Calculated properties

According to r2SCAN, Cu on Ga's site next to interstitial H in zinc-blende GaAs in F-43m (in its lowest form at each charge) has an algebraically smallest eigenvalue of P_ij, the elastic dipole tensor, in the 0 charge state (positive if the crystal expands) of -1.9 eV, a middle principal value of the elastic dipole tensor P_ij at q = 0 (positive = expands the crystal) of 4.1 eV and an elastic dipole tensor, max. principal value (q = 0, > 0 for expansion) of 4.7 eV.

According to HSE06, Hf on Al's site in α-Al2O3 in R-3c (net spin 0 μB at charge +1 and 1 μB at charge 0) has a total mass-weighted distortion ΔQ (+1/0) of 1.17 amu^½ Å and a largest atomic displacement between the +1 and 0 charge states of 0.08 Å.

At the r2SCAN level, the complex formed by two interstitial carbon atoms in rhodium metal in Fm-3m (cell with 108 lattice sites, solute–solute distance 4.07 Å, 1 bridging host atom, both C atoms 6-fold coordinated to Rh) shows an excess relaxation volume of the pair over the two separated defects combined of 0.5 Å3, a maximum displacement d_max of the host atoms of 0.16 Å, a net Bader charge of carbon of -0.57 e and a minimum C-Rh distance of 1.93 Å.

According to HSE06, the point defect Ir_{i} in beta-silicon nitride in P63/m (spin state with total moment 1 μB for defect charge 0 and 0 μB for defect charge -1) has a (0/-) thermodynamic transition level above the valence band edge of 3.29 eV and a (0/-) thermodynamic transition level below the conduction band edge of 2.48 eV.